First-principles data

Compound  Space group  Case  Theory  Result  observed
TlMnCl<sub>3</sub>  Pnma, orthorhombic  transition: Néel  r2SCAN+U fit to orders  MFA antiferromagnetic transition temperature T_N by energy-mapping analysis 128 K; Weiss constant from a fit to ordered spin states -154 K; width of the magnon spectrum from mapping the energies of magnetic orders onto a spin model 13 meV; magnon speed from a fit to the energies of magnetic configurations 5.9 km/s  TlMnCl3 (phase not stated): Curie-Weiss temperature -231 K
Fe<sub>2</sub>VO<sub>5</sub>  C2/c, monoclinic  transition: Néel  r2SCAN+U fit to orders, mean field  MFA antiferromagnetic transition temperature T_N by energy-mapping analysis 424 K  -
MnSiF<sub>6</sub>  R-3, rhombohedral  transition: Néel  r2SCAN+U fit to orders  MFA antiferromagnetic transition temperature T_N by energy-mapping analysis 2 K; Weiss constant from a fit to ordered spin states -2 K; width of the magnon spectrum from mapping the energies of magnetic orders onto a spin model 0.000 meV; magnon speed from a fit to the energies of magnetic configurations 0.1 km/s  -
RbCoO2  I-42d  transition: Néel  r2SCAN+U fit to orders  MFA antiferromagnetic transition temperature T_N by energy-mapping analysis 1158 K; Weiss constant from a fit to ordered spin states -1452 K; width of the magnon spectrum from mapping the energies of magnetic orders onto a spin model 150 meV; magnon speed from a fit to the energies of magnetic configurations 47.3 km/s  -
LiCoF<sub>4</sub>  Pnc2, orthorhombic  transition: Néel  r2SCAN+U fit to orders, mean field  MFA antiferromagnetic transition temperature T_N by energy-mapping analysis 192 K  -
Rb<sub>2</sub>FeCl<sub>4</sub>  I4/mmm, tetragonal  -  r2SCAN+U+rVV10 fit to orders, mean field  MFA antiferromagnetic transition temperature T_N by energy-mapping analysis 162 K  -
Fe<sub>2</sub>OBr<sub>4</sub>  C2/m, monoclinic  transition: Néel  r2SCAN+U+rVV10 fit to orders, mean field  MFA antiferromagnetic transition temperature T_N by energy-mapping analysis 950 K  -
CaVHO2  I4/mcm  -  r2SCAN fit to orders, mean field  MFA antiferromagnetic transition temperature T_N by energy-mapping analysis 733 K  -
Zn<sub>3</sub>FeSe<sub>3</sub>S  Pmm2, orthorhombic  transition: Néel  r2SCAN fit to orders, mean field  MFA antiferromagnetic transition temperature T_N by energy-mapping analysis 848 K  -
Fe<sub>2</sub>GeS<sub>4</sub>  I-42m, tetragonal  transition: Néel  r2SCAN fit to orders, mean field  MFA antiferromagnetic transition temperature T_N by energy-mapping analysis 979 K  -
CsFeO<sub>2</sub>  I-42d, tetragonal  transition: Néel  r2SCAN+rVV10 fit to orders, mean field  MFA antiferromagnetic transition temperature T_N by energy-mapping analysis 1968 K  -
ZnCr2F6  P21/c  transition: Néel  r2SCAN fit to orders  MFA antiferromagnetic transition temperature T_N by energy-mapping analysis 36 K; Weiss constant from a fit to ordered spin states 25 K; width of the magnon spectrum from mapping the energies of magnetic orders onto a spin model 8 meV; magnon speed from a fit to the energies of magnetic configurations 0.7 km/s  -